Calculated properties

PBEsol ΔSCF on r2SCAN geometries run on monoclinic InGaZnO4 (P2/m, monoclinic), vacancy–vacancy complex (VO–VO), Ga and Zn ordered in rows, charge 0, on the O site with 2 Ga at 1.88 to 2.15 Å and 2 Zn at 1.97 Å, atom: O with 2 Ga at 1.92 to 1.95 Å and 2 Zn at 2.03 to 2.25 Å, 2.6 Å from the defect (remark: such values missed their lab check) finished: O 1s binding energy shift with respect to the corresponding site in the pristine bulk = -0.13 eV, O 1s BE shift referenced to the mean over O sites in the pristine host = 0.13 eV